Q: What does DFT (LDA) give for a substitutional Sn impurity at the In site (Sn_In) in Ca₂Zn₂In (space group P4/mbm) (substitution level 1/6)?
A: The density of states within about 0.4 eV of the Fermi energy is 0.603 states/eV per atom.

Q: What does BEEF-vdW give for a neutral S-site vacancy (V_S) (site 6 of 7) in Nb₂Mo₂S₇Se (space group Pm) (24 atoms/cell)?
A: The density of states within about 0.4 eV of the Fermi energy is 0.495 states/eV per atom.

Task: estimate the DFT (r2SCAN) result for NiAuSn₆(101̄0) surface (space group R3̄) (5.5 Å thick film) (remark: doubtful).
Answer: density of states within about 0.2 eV of the Fermi energy 0.489 states/eV per atom

Task: estimate the DFT (PBEsol) result for CsCl-type SmRh(1 1 0) surface (4.8 Å thick film).
Answer: average distance from each atom to its closest neighbor 2.758 Å, z_max − z_min of the slab's atomic positions 2.791 Å and shortest interatomic distance d_min 2.758 Å

Q: What does DFT (r2SCAN) give for a neutral Si vacancy (9-fold site) in Hf3Cu4Si4 (space group C2/m) (33-atom cell)?
A: The density of states within about 0.4 eV of the Fermi energy is 0.364 states/eV per atom.

Task: estimate the r2SCAN+D3(BJ) result for a neutral F-site vacancy (v_F) (site 1 of 2) in BaInVF₆ (space group P3m1) (27 atoms/cell).
Answer: calculated largest energy gap near the Fermi level 1.226 eV and calculated energy gap between occupied and unoccupied states 0.023 eV

Task: estimate the hybrid DFT (HSE06) result for Sn₄OF₆(0 1 0) surface (space group P2₁2₁2₁) (10.7 Å thick film).
Answer: ionization potential (IP) 6.25 eV

Task: estimate the SevenNet-l3i5 (machine-learned potential) result for RbKSc₂As₂O (space group I4mm).
Answer: ΔEf -1.49 eV/atom

Q: What does r2SCAN+SOC give for TaPt₈(0 0 1) surface (space group I4/mmm) (3.9 Å thick film)?
A: The work function φ is 5.53 eV.

Q: What does hybrid DFT (HSE06) give for Cd₅S₃Se₂ (space group C2)?
A: The calculated largest energy gap near the Fermi level is 1.814 eV and the calculated energy gap between occupied and unoccupied states is 1.814 eV.

Task: estimate the DFT (PBEsol) result for PdF₄(1 0 0) surface (space group Fdd2) (11.5 Å thick film).
Answer: ionization potential (IP) 8.68 eV

Task: estimate the DFT (PBEsol) result for ScPSe (space group P4/nmm).
Answer: ΔEf -1.34 eV/atom

Task: estimate the mBEEF result for Rh₄PdGa₅ (space group P4/mmm).
Answer: calculated electronic band gap 0.00 eV

Task: estimate the DFT (r2SCAN) result for Sc4SiGe3O14 (space group P1).
Answer: ΔEf -2.95 eV/atom

Q: What does PBEsol+SOC give for TiAu₂Ga (space group P4/mmm)?
A: The calculated electronic band gap is 0.00 eV.

Task: estimate the MS-PBEl result for the (11-20) surface of SrMgZn2Si2 (space group P-3m1) (6.3 Å film).
Answer: work function φ 3.89 eV

Task: estimate the r2SCAN+rVV10 result for neutral Cl on the Tc site (Cl_Tc) in β-TcCl₃ (supercell size: 32 atoms, chemical potential limit: Cl-rich).
Answer: energy of formation -0.68 eV

Task: estimate the hybrid DFT (HSE06) result for Co₄IrPtPd₂Si₄ (space group I4̄2m).
Answer: calculated electronic band gap 0.00 eV

Q: What does DFT (r2SCAN) give for Cu substituting for Ni in HfNi2As2 (space group P-3m1) (1 in 12)?
A: The density of states within about 0.4 eV of the Fermi energy is 0.546 states/eV per atom.

Q: What does MACE-MPA-0 (machine-learned potential) give for LaSc₂Al₃ (space group P4/mmm)?
A: The second-order elastic constant C44 is 62.12 GPa and the Poisson's ratio (Hill) is 0.282.

Task: estimate the DFT (r2SCAN) result for Ca₂Ag (space group P6̄2m).
Answer: cell volume per atom 30.6 Å3/atom

Task: estimate the hybrid DFT (HSE06) result for Cd₂HgZn₂Se₅ (space group R3m).
Answer: calculated electronic band gap 1.06 eV

Task: estimate the DFT (r2SCAN) result for AsOF (space group P2₁/c).
Answer: calculated largest energy gap near the Fermi level 4.573 eV and calculated energy gap between occupied and unoccupied states 4.573 eV

Q: What does DFT (r2SCAN) give for Si₄C₃Ge(0 1 0) surface (space group Pmc2₁) (11.3 Å thick film)?
A: The surface energy σ is 1.57 J/m2.